First-principles data

Within r2SCAN meta-GGA, LaNb7O12 (lanthanum niobium oxide) [P21/c, monoclinic] is found to have a bulk modulus of 181 GPa.